When V2Rh (space group I4/mmm) is calculated with DFT-PBEsol, the calculated electronic band gap is 0.00 eV. We ran GW (G0W0@r2SCAN) on Mo2VReTe8 (space group Imm2) (+2% biaxial strain in the (010) plane) and found that its calculated electronic band gap is 0.58 eV. When Co3 Ga6 Ni2 Rh1 (space group I4/mmm, no. 139) (+3% biaxial (110) strain at constant perpendicular cell length) is calculated with DFT-r2SCAN, the calculated electronic band gap is 0.00 eV. We ran HSE12 on As2 Li3 Lu1 (space group P-3m1, no. 164) and found that its calculated electronic band gap is 0.87 eV. We ran PBEsol+DMFT on Ni1 Si1 (space group Pmmn, no. 59) (+3.6% [100]/[001] shear strain) and found that its calculated electronic band gap is 0.00 eV. As measured, unstrained Ni1 Si1 (Pnma) has a band gap of 0 eV (metallic, no gap). When C20H16Br2 (space group P-1, no. 2) (+0.8% (001) biaxial strain) is calculated with DSH, the calculated electronic band gap is 5.64 eV. When Mo1 Nb2 S8 Ta1 (space group P-6m2, no. 187) is calculated with HSE06+D3(BJ), the calculated electronic band gap is 0.00 eV. We ran DFT-HSE06 on ordered Mg0.2Zn0.8S0.6Se0.4 (space group Imm2, no. 44) and found that its calculated electronic band gap is 2.95 eV. We ran DFT (LDA) on Ba2 Bi1 Pt4 Sn3 (space group P-4m2, no. 115) and found that its calculated electronic band gap is 0.00 eV. We ran rVV10 on Se6 Ta1 Ti1 Zr1 (space group P3m1, no. 156) (+1.5% (0001) biaxial strain) and found that its calculated electronic band gap is 0.00 eV. When CH3Cl (space group Cmc21) is calculated with HSE12, the calculated electronic band gap is 7.64 eV. When Br1 C3 N1 (space group P21/m, no. 11) (at 3 gigapascals) is calculated with DD-r2SCANH, the calculated electronic band gap is 5.21 eV.